First-principles data

Within r²SCAN ΔSCF on HSE06 geometries, an added F atom (bonded to 1 Zn at 2.05 Å and 1 In at 2.19 Å with an angle of 107°; 1.1 Å into the amorphous InGaZnO4 from the interface) at an O vacancy with added 2 F (charge 0; 2.0 Å into the amorphous InGaZnO4 from the interface) in a stack of a-SiO2 on a-InGaZnO4 (model 2) (remark: atoms' shifts narrowly missed their lab check; one small model of the interface) is found to have a F 1s photoelectron binding energy E_b (from the a-InGaZnO4 valence-band top, scale anchored to one experimental line) of 683.07 eV. Tetrakis(dimethylamido)titanium adsorbed on amorphous SiO2 with 4.1×10¹⁴ OH/cm² (A = 1.45 nm² per cell) was studied in transition-state theory on optB88-vdW//r²SCAN+rVV10 (remark: not checked against measurements; one patch of a glass that a learned potential made; the slab has a lower form), where its Arrhenius activation energy for molecular desorption (250 °C) equals 1.38 eV, its log10(k_des/s⁻¹) for molecular desorption at 150 °C equals 3.8, its log10(k_des/s⁻¹) for molecular desorption at 250 °C equals 7.0, its log10(k_des/s⁻¹) for molecular desorption at 350 °C equals 9.1 and its log10(k_des/s⁻¹) for molecular desorption at 450 °C equals 10.6. Within r²SCAN+rVV10 with PBEsol's Born charges and ε∞, anatase TiO2 with 2 La for Ti and 1 O vacancy in 16 formula units (lowest arrangement found, stress-free, space group P1, the ideal anatase cell's axes a ≤ b, single domain at 0 K and fixed strain) (remark: this method missed its lab check; the anatase cell is partly reconstructed; functionals give different space groups; seems to include a switch that may be irreversible; the cell is polar, so this may be a frozen ferroelectric's response) is found to have an a-axis relative permittivity between −1 and +1 MV/cm of 85.0, a P(1 MV/cm) − P(0) along a in the stiffer sense of 6.23 μC cm⁻², an energy-storage density W at E = 1 MV/cm (E ∥ a, stiffer sense) of 3.15 J/cm³, an a-axis polarisation induced by a field of 1 MV/cm in the more polarisable sense of 8.65 μC cm⁻² and a stored energy density ∫E dP from 0 to 1 MV/cm along a, in the softer sense of 3.47 J/cm³. wurtzite Al0.75Sc0.25N with Gd on 16.7% of the cation sites (stress-free, one quasi-random Al28Sc12Gd8N48 cell) was studied in DFT-PBEsol (remark: not checked against measurements), where its cell parameter a equals 3.358 angstrom and its c-axis lattice constant equals 5.075 angstrom. An aluminum interstitial in AlAu (space group P21/m, #11) (lattice parameter β = 92 deg) was studied in DFT-r2SCAN, where its Ω_rel (supercell size: 240 sites) equals 18.1 Å³ and its distance from the point-defect atom to the closest aluminum atom equals 2.52 angstrom. Within HSE06 (relaxed in HSE06), the F dopant at the O site of amorphous In-Zn-O with cation ratio In:Zn = 2:1 (avg. over sites) (remark: a learned potential made the glass; not checked against measurements; the sites that gave a value needn't be typical) is found to have an energy change on filling the oxygen vacancy from ½F2 (charge 0 before and +1 after, Fermi level at the conduction band edge, negative if favourable) of -4.63 eV. Within ωB97M-V//ωB97X-D3(BJ), gaseous SiFBrI (name: bromofluoroiodosilyl radical) is found to have a r_rms (ionized orbital, vertical ionization) of 2.0 angstrom. a freestanding Ga2O3 membrane with (010) faces and 9 cation layers, taken from the β polymorph (C2/m) (bare slab, Miller indices for a 12.2 × 3.0 × 5.8 Å cell) was studied in r²SCAN+rVV10 (remark: not checked against measurements), where its E_surf (mean of both faces) equals 1.87 J/m², its energy relative to the bulk β (C2/m) phase equals 449.2 meV per cation and its magnitude of the vacuum-level offset between the two faces equals 0.00 eV. Within optB88-vdW//r²SCAN+rVV10, the reaction MoO2Cl2 → MoO2Cl* + Cl* at a full inhibitor layer of pyridine (bound by pyridine → C5H4N* + ½ H2; 4.5 per nm²), less one molecule per cell, on bare TiN(100) (1.78 nm² cell) (remark: not checked against measurements) is found to have a reaction energy from the separated reactants to the adsorbed products of -1.79 eV. Oxygen-site carbon in t-ZrO2 (Δμ_i = 0 for all elements, relative to the elemental phases) was studied in rev-vdW-DF2 with HSE06 band edges (remark: an unsure finite-size correction; not checked against measurements), where its E_form (E_F at midgap) equals 5.64 eV and its most stable charge state with the Fermi level at midgap equals 6 e. indium atom replacing tungsten in a free-standing 2H-WSe2 monolayer was studied in rev-vdW-DF2 (remark: not checked against measurements), where its formation energy when neutral (from solid In and bcc W) equals 4.11 eV. Within DFT-r2SCAN, Si at the Mo(110)/α-quartz SiO2(0001) coincidence interface with O-terminated SiO2 (substituting for Mo 0.8 Å from the interface plane, one solute atom per 1.19 nm², matched at 17:6 surface cells, rotated by 4.7°, SiO2 strained by -0.9% and -4.3%) (remark: not checked against measurements; an idealized interface, with no sites tried inside the SiO2; the partner has distorted) is found to have a solute binding energy relative to a substitutional site in bulk Mo, negative if bound of -0.53 eV.